First-principles data

NbNdCa2O6 (Pc, no. 7), temperature: 300, mass of: Nd, mass: 40.0 by Boltzmann equation in r²SCAN, with Nd's mass set to 40 => coherence fraction κC/(κP + κC) at 300 K from r2SCAN BTE calculations with one element's mass modified 40.50 %, four-phonon scattering fraction for heat-carrying modes at 300 K from the Boltzmann transport equation with r2SCAN and an altered atomic mass for one element 21.7 %, phonon MFP at 50% κL accumulation at 300 K from the r2SCAN BTE with the atomic mass of one element modified 15.0 nm, lattice thermal conductivity along the a axis at 300 K from the Boltzmann transport equation in r2SCAN with the atomic mass of one element changed 2.16 W/m-K, κl,b (300 K, BTE, r2SCAN, mass substitution on one element) 1.99 W/m-K, lattice thermal conductivity along the c axis at 300 K (BTE, r2SCAN, one element's mass modified) 2.17 W/m-K
Nd5Se7 (C2/m) by DFT-r2SCAN => difference in reflectivity between polarization directions at a wavelength of 633 nm 5 points, imaginary part of the interband dielectric function averaged over 800–2500 nm 3.4, mean absorption cross section per unit volume of a small sphere in water at wavelengths from 700 to 1350 nm 6.2 μm² per μm³, mean absorption cross section per unit volume of a small sphere in water at wavelengths from 400 to 700 nm 2.2 μm² per μm³
Os3Te8 (R-3, no. 148) by r²SCAN+rVV10 => shear modulus 58 GPa, Young's modulus (Y) 141 GPa
Hf3Zn5 (Cmcm) by r²SCAN+rVV10 => density 10.77 g/cm3, energy relative to the most stable decomposition products 40 meV per atom, crystal binding energy relative to isolated atoms 3.81 eV per atom, density of states at the Fermi energy 0.51 per eV per atom
CuY3SiSe7 (P6_3, no. 173) by DFT-r2SCAN => density 5.45 g/cm3, energy relative to the most stable decomposition products -3 meV per atom, crystal binding energy relative to isolated atoms 4.76 eV per atom; vs measured: density = 5.565 g/cm³ (hexagonal, calculated from X-ray cell)
chalcopyrite MgSiAs2 by DFT-HSE06 => total magnetic moment per atom 0.00 Bohr magnetons per atom
BaSbAs (P2_1/m, no. 11) by DFT-r2SCAN => total magnetic moment per atom 0.00 Bohr magnetons per atom
ZrCuSiAs-type ZnLaAsO (P4/nmm, no. 129) by PBEsol, with HSE06's band energies => product of the electron mobility and the 3/2 power of the relative DOS effective mass 30 cm2/V·s, electron mobility along [001] (tetragonal) or [0001] (trigonal or hexagonal) 67 cm2/V·s
WYC2 (Pnma, no. 62) by DFT-r2SCAN => ωp,mid/ωp,max (principal values) 0.88, solar-weighted absorptance of a planar surface 50 %, visible light transmittance of a film 10 nm thick 27 %, plasmonic FOM (−Re ε/Im ε) at 633 nm 0.00, reflectivity R(λ = 633 nm) 48 %, difference in reflectivity between polarization directions at a wavelength of 633 nm 6 points
ZnCu2SiTeSe3 (Cm, no. 8) by r²SCAN+rVV10 => total magnetic moment per atom 0.00 Bohr magnetons per atom
Sn2CuCoSc2 (P-4m2, no. 115) by DFT-r2SCAN => shear modulus 55 GPa, Young's modulus (Y) 137 GPa
Pb3HgHo2 (Cmmm, no. 65) by DFT-r2SCAN (remark: 4f moments left out) => total magnetic moment per atom 0.00 Bohr magnetons per atom
NaCsTe (P4/nmm, no. 129) by r²SCAN's bands fitted to HSE06's (with spin-orbit coupling) => electronic band gap used (HSE06 hybrid functional, spin-orbit effects included) 2.82 eV
Nb5S4 (I4/m) by DFT-r2SCAN => atomic volume 17.3 Å^3/atom
GaPd2Sm (Pnma, no. 62) by DFT-r2SCAN => line resistivity at 8 nm linewidth and 300 K (square cross-section, r2SCAN with any spin-orbit coupling correction) 47.9 μΩ·cm, electron transport relaxation time τtr at 300 K (Drude model, r2SCAN, incl. any SOC correction) 8.9 fs, r2SCAN Ziman electron-phonon resistivity at 77 K, SOC-corrected where applicable 10.58 μΩ·cm, bare plasma frequency from the r2SCAN functional, after any correction for spin-orbit effects 3.29 eV, (1/ρ)(dρ/dT) of the phonon-limited resistivity at 300 K in r2SCAN with any SOC correction 0.345 % per K, resistivity anisotropy ρ_max/ρ_min (r2SCAN, with any spin-orbit correction) 1.95
Zr2BaO5 (C2/m, no. 12), temperature: 300 by DFT-HSE06 => c-axis κl at T = 300 K obtained by solving the BTE at the HSE06 level 1.54 W/m-K
Ti5P3(010) surface (Pnma, no. 62) by DFT-r2SCAN => work function 4.01 eV
Al2Mg2Se5(0001) surface (P-3m1, no. 164) by r²SCAN+rVV10 => surface energy 0.12 J/m²
NaZnP (P4/nmm) by DFT-r2SCAN => total magnetic moment per atom 0.00 Bohr magnetons per atom
BiRbS2 (R-3m, no. 166) by strained cells' stresses (r²SCAN+rVV10) => longitudinal modulus M passed to AMSET 78 GPa
Cs2PbO3 (Cmcm) by DFT-r2SCAN => total magnetic moment per atom 0.00 Bohr magnetons per atom
Al2MgO4 spinel (Fd-3m, no. 227) by DFT-r2SCAN => lattice thermal conductivity along the most conductive direction at 300 K (BTE, r2SCAN) 35.72 W/m-K
Th3CeO8 (R-3m, no. 166) by DFT-r2SCAN => atomic volume 14.3 Å^3/atom
Hf2AcN3 (P-3m1, no. 164) by DFT-r2SCAN => shear modulus 142 GPa, Young's modulus (Y) 342 GPa
α-Zn2V2O7 (C2/c) by DFT-r2SCAN => calculated smallest valence-to-conduction band separation at the same k-point 2.90 eV
ω-Hf(11-21) surface by DFT-r2SCAN => surface energy 2.12 J/m²
zinc-blende SnGe by DFT-r2SCAN => shear modulus 36 GPa, Young's modulus (Y) 89 GPa
Zn2Sn2SbP3 (C2) by r²SCAN+rVV10 => enthalpy of formation -0.19 eV per atom
RhZr (Cmcm, no. 63) by DFT-r2SCAN => total magnetic moment per atom 0.00 Bohr magnetons per atom
CuSi2P3(101) surface (Cc, no. 9) by r²SCAN+rVV10 => surface energy 1.10 J/m²
Ga4V2Hf (I4/mmm, no. 139) by DFT-r2SCAN => bulk modulus K 129 GPa
TaGe2 (P6_222, no. 180) by r²SCAN, from the optical spectrum => plasma frequency of the conduction electrons 3.82 eV